Simulation summary

Calculations on an O atom (bonded to 2 In and 1 Ga at 1.81 to 2.29 Å) in amorphous InGaZnO4 (defect-free, quenched sample 3) with LAK on r²SCAN geometries (remark: such values missed their lab check; a learned potential made the glass) yield a quadrupole coupling C_Q of ¹⁷O of 4.21 MHz.
Calculations on the reaction SiH3N(CH3)2* → SiH2N(CH3)2* + H* on Ni/Si-terminated NiSi(111) with rev-vdW-DF2 (remark: the saddle has no imaginary mode on a rigid slab; it probably has a faster way to split; the saddle is mainly another motion than the bond's breaking) yield a Si-H distance in the transition state (breaking bond) of 1.51 Å, a net Bader charge on the adsorbate in the transition state of -0.07 e and a zero-point correction to the forward barrier of -0.02 eV.
Calculations on the surface reaction SiH2Cl2_ads → SiH2Cl_ads + Cl_ads on single-crystal Rh(211) with harmonic transition-state theory on r²SCAN+rVV10//rev-vdW-DF2 (remark: the same calculation in rev-vdW-DF2 missed its lab check on barriers; a bond is so stretched that an adsorbate may be little more than its pieces; it probably has a faster way to split; the saddle is mainly another motion than the bond's breaking; the slab's lower magnetic state isn't used; further bonds break past the saddle) yield a log10 of the backward rate constant in s⁻¹ (300 °C, per site at unit coverages) of -9.6.
With HSE06 (relaxed in HSE06), we obtain for an O vacancy occupied by a single H atom in amorphous In-Ga-Zn-O (In:Ga:Zn = 3:2:1) (Fermi level at the conduction band minimum, against ½O2 and ½H2) (remark: a learned potential made the glass; not checked against measurements; some of its traps are shallow in r2SCAN, and may ionise in a larger cell) a standard deviation over sites of the formation energy (charge -1) of 0.42 eV.
Calculations on the 180° domain wall on (010) in polar orthorhombic (Pca21) Hf0.889La0.056Ta0.056O2 (with the tetragonal pattern kept and the polar layers in register, one random arrangement of 216 sites) with r²SCAN+rVV10 (remark: not checked against measurements; a layer may have turned towards the monoclinic phase) yield a wall energy of 331 mJ/m².
Calculations on the reaction N-H* + HfCl4 → N-HfCl3* + HCl at a full inhibitor layer of butanal (bound by butanal → C4H8O*; 0.9 per nm²) on amorphous Si3N4 with 4.3 NH2 and 4.3 NH per nm² (1.16 nm² cell, gas at 10 Pa) with transition-state theory on HSE06-D3(BJ)//r²SCAN+rVV10 (remark: not checked against measurements; from a constrained structure, not a true saddle; its edge-sharing tetrahedra may be unusually reactive; one patch of a glass that a learned potential made; the slab has a lower form; with estimated vibrations) yield a log10 of the net rate per site in s⁻¹, ignoring competing reactions (150 °C) of 3.2, a log10 of the net rate per site in s⁻¹, ignoring competing reactions (250 °C) of 4.1 and a log10 of the net rate per site in s⁻¹, ignoring competing reactions (350 °C) of 4.1.
Calculations on a Si atom (in H2ISi; bonded to 2 H and I, and to Si of the surface) of reacted SiH2I2 (split into H2ISi (on Si) and I (on Si)) on clean Si(100)-p(2×2) with buckled dimers (coverage 0.85 per nm²) with r²SCAN ΔSCF on r²SCAN+rVV10 geometries (remark: not checked against measurements; other products may be lower; less sure, as electrons probably drifted into a level that the hole pulls down) yield a core-level Si 2p3/2 binding-energy shift (relative to Si bonded to 2 H and 2 I in gaseous SiH2I2) of -1.96 eV and a final-state (screening) part of the Si 2p3/2 shift (relative to Si bonded to 2 H and 2 I in gaseous SiH2I2) of -2.03 eV.
With a collision-limit estimate on PBE0-D3(BJ), we obtain for the gas-phase reaction GeF(OH)3 → Ge(OH)3 + F (remark: not checked against measurements) a log10 of an upper bound on the high-pressure rate constant in s⁻¹ (200 °C) of -40.1, a log10 of an upper bound on the high-pressure rate constant in s⁻¹ (300 °C) of -30.1 and a log10 of an upper bound on the high-pressure rate constant in s⁻¹ (400 °C) of -23.1.